DFT results

otherwise H-covered Si(001)-2×1, band of the scissor of SiH2 bonded to C and Ge (one mode per cell) at the reacting site after the step SiH3CH3(g) → SiH2CH3* + H* (at the two atoms of one dimer (bare Ge and bare Ge)), 2.4 nm² cell
functional: rev-vdW-DF2
remark: not checked against measurements; the product may have lower forms
IR intensity per cell with the field normal to the surface: 3.7 km/mol

amorphous SiO2 with 4.1 OH per nm², band of the umbrella of SiH3 bonded to O (one mode per cell) at the reacting site before the step O-H* + O-SiH3* → (O)2SiH2* + H2 (earlier: SiH3(NiPr2) binds at O-H and loses NiPr2 as HNiPr2), 1.5 nm² cell
functional: rev-vdW-DF2
remark: not checked against measurements; one small patch, and a learned potential made the glass
IR intensity per cell with the field normal to the surface: 53 km/mol

(0001)-oriented β-Si3N4 with 6.0 NH2 and 6.0 NH surface species per nm², band of the N-H stretch of weakly hydrogen-bonded NH bonded to two Si (one mode per cell) at the reacting site before the step N-H* + Hf(NMe2)4 → N-Hf(NMe2)3* + HNMe2, simulation cell of 1.5 nm²
functional: r²SCAN+rVV10
remark: not checked against measurements
IR intensity per cell with the field normal to the surface: 12 km/mol

(3 OH + H2O)/AlN(0001) with one adsorbate atop every surface Al, band of the O-H stretch of hydrogen-bonded OH2 bonded to Al (the 4th highest in wavenumber of 6 such; one mode per cell), simulation cell of 1.0 nm²
functional: GGA-PBEsol
remark: not checked against measurements; the slab has an unscreened polarization field
IR intensity per cell with the field normal to the surface: 4.1 km/mol

hydroxyl-terminated α-Al2O3(0001) (15.3 μ-OH/nm²), band of the bend of OH bonded to two Al (the 3rd highest in wavenumber of 3 such; one mode per cell) at the reacting site before the step O-H* + MoOCl4 → O-MoOCl3* + HCl, simulation cell of 1.4 nm²
functional: GGA-PBEsol
remark: not checked against measurements; less sure, as it couples to atoms that were held; rough, from few k-points
integrated IR absorption intensity per cell, summed over both in-plane polarisations: 710 km/mol

HfO2(-111) (monoclinic, hydroxylated, terminal OH 2.3/nm², bridging OH 2.3/nm²), band of the bend of OH bonded to two Hf (the higher in wavenumber of 2 such; 3 modes per cell) at the reacting site before the step O-H* + HfI4 → O-HfI3* + HI, simulation cell of 1.3 nm²
functional: rev-vdW-DF2
remark: not checked against measurements
IR intensity per cell with the field normal to the surface: 0.6 km/mol

clean Si0.25Ge0.75(001)-2×1, band of the rock of GeH3 bonded to Si (mixed with the motion of the slab's own bonds; 2 modes per cell) at the reacting site after the step GeH4(g) → GeH3* + H* (at the two atoms of one dimer (bare Si and bare Si)), 2.5 nm² cell
functional: r²SCAN+rVV10
remark: not checked against measurements; this method's intensities are noisy on Si and Ge, and weak ones by twofold or more; the product may have lower forms
IR intensity per cell with the field normal to the surface: 0.7 km/mol